G₀W₀@r2SCAN + r2SCAN relaxation energies gives the point defect Sb(Cu) in cuprite (dicopper oxide) (remark: spin-orbit coupling matters here, and is left out; a charge may not be stable; not converged with the cell's size; not checked against measurements) a transition level above valence band (-1/-2) of 1.67 eV. HISS gives Mg on Hf's site in monoclinic HfO2 (P21/c) (net spin 1 μB at charge -1 and 0 μB at charge -2) (remark: one charge is never the lowest (negative U); this method missed its lab check) a transition level above valence band (-1/-2) of 1.64 eV and a transition level below conduction band (-1/-2) of 4.94 eV. HSE06 gives Cr on Hf's site in free-standing monolayer 1T-HfSe2 (remark: a shallow level, mostly set by the cell's size; depends on the cell's size; such values missed their lab check) a transition level above valence band (0/-1) of 0.22 eV, a transition level below conduction band (0/-1) of 1.14 eV and a transition level relative to the vacuum level (0/-1) of -5.92 eV. r2SCAN with HSE06 band edges gives the point defect Ni(Si) in zinc-blende Ge0.5Si0.5 (F-43m) (remark: less sure for a partly filled d or f shell; a charge may not be stable; this method missed its lab check) a transition level above valence band (-1/-2) of 1.04 eV and a transition level below conduction band (-1/-2) of 0.05 eV. HSE06 predicts that substitutional N on the O site in amorphous Ga-Zn-O (Ga:Zn = 5:1) (at an O site originally bonded to Ga at 1.80 Å, Ga at 1.83 Å, Zn at 2.03 Å) (remark: a learned potential made the glass; not checked against measurements, and a related check on crystals missed; one site in one model) has a transition level above valence band (+1/-1) of 2.04 eV. DD-RSH-CAM predicts that the point defect Co(i) in wurtzite zinc(II) oxide (remark: a lower state may be missing; less sure for a partly filled d or f shell; the host's gap may be too wide; this method missed its lab check) has a transition level above valence band (+3/+2) of 0.59 eV and a transition level below conduction band (+3/+2) of 3.36 eV. r2SCAN with HSE06 band edges predicts that the point defect W(i) in α-gallia (R-3c) (remark: a lower state may be missing; spin-orbit coupling matters here, and is left out; less sure for a partly filled d or f shell; an unsure finite-size correction; a charge may not be stable; the host's gap may be too narrow) has a transition level above valence band (+4/+3) of 3.14 eV, a transition level below conduction band (+4/+3) of 1.50 eV, a transition level above valence band (+3/+2) of 3.19 eV and a transition level below conduction band (+3/+2) of 1.45 eV. r2SCAN with HSE06 band edges predicts that the point defect Nb(Hf) in hafnon (hafnium orthosilicate) (remark: less sure for a partly filled d or f shell; the host's gap may be too narrow; this method missed its lab check) has a transition level above valence band (+1/0) of 3.97 eV, a transition level below conduction band (+1/0) of 3.27 eV, a transition level above valence band (0/-1) of 5.50 eV and a transition level below conduction band (0/-1) of 1.75 eV. HISS gives the point defect Co(i) in α-aluminium oxide (R-3c) (net spin 0 μB at charge +3 and 1 μB at charge +2, in a metastable form at charge +2) (remark: this method missed its lab check) a transition level above valence band (+3/+2) of 2.58 eV and a transition level below conduction band (+3/+2) of 6.87 eV. rev-vdW-DF2 predicts that substitutional Hf on the Mo site next to S vacancy in freestanding 2H-MoS2 monolayer (remark: such values missed their lab check) has a transition level above valence band (+1/0) of -0.21 eV, a transition level below conduction band (+1/0) of 1.94 eV, a transition level relative to the vacuum level (+1/0) of -6.37 eV, a transition level above valence band (0/-1) of 0.65 eV, a transition level below conduction band (0/-1) of 1.08 eV and a transition level relative to the vacuum level (0/-1) of -5.51 eV. dielectric-dependent range-separated hybrid r2SCAN predicts that Al atom adsorbed on the surface of a freestanding 1T-PtS2 monolayer (remark: the same atoms are lower as another defect; such values missed their lab check) has a transition level above valence band (+2/+1) of 0.17 eV, a transition level below conduction band (+2/+1) of 2.99 eV, a transition level relative to the vacuum level (+2/+1) of -7.09 eV, a transition level above valence band (+1/0) of 1.40 eV, a transition level below conduction band (+1/0) of 1.76 eV and a transition level relative to the vacuum level (+1/0) of -5.87 eV. DD-RSH-CAM gives the point defect Cu(i) in alpha-quartz germanium oxide (remark: a lower state may be missing; less sure for a partly filled d or f shell; the carriers may be the host's own; a charge may not be stable; the host's gap may be too wide; this method missed its lab check) a transition level above valence band (+3/+2) of 0.68 eV and a transition level below conduction band (+3/+2) of 7.99 eV. r²SCAN gives O interstitial in amorphous In-Zn-O (In:Zn = 2:1) (at a site where it rests at charge 0 as a peroxide ion, with O bonded to Zn at 2.08 Å, In at 2.18 Å, In at 2.44 Å, and O bonded to In at 2.26 Å, In at 2.27 Å) (remark: a learned potential made the glass; not checked against measurements, and a related check on crystals missed; one site in one model; includes a lasting rearrangement of the glass) a transition level above valence band (0/-2) of 0.26 eV. dielectric-dependent range-separated hybrid r2SCAN predicts that Zr interstitial within a freestanding 1T-ZrS2 monolayer (remark: the same atoms are lower as another defect; such values missed their lab check) has a transition level above valence band (+1/0) of 2.13 eV, a transition level below conduction band (+1/0) of 0.72 eV and a transition level relative to the vacuum level (+1/0) of -5.37 eV. HSE06 gives substitutional N on the O site in amorphous In-Ga-O (In:Ga = 1:1) (mean over 7 sites with 1 In + 2 Ga around the replaced O) (remark: a learned potential made the glass; not checked against measurements, and a related check on crystals missed) a transition level above valence band (+1/-1) of 2.00 eV. r2SCAN+rVV10 with HSE06 band edges gives the point defect Cl(Se) in 2H-molybdenum(IV) selenide (remark: not converged with the cell's size; this method missed its lab check) a transition level above valence band (+1/0) of 1.05 eV and a transition level below conduction band (+1/0) of 0.34 eV.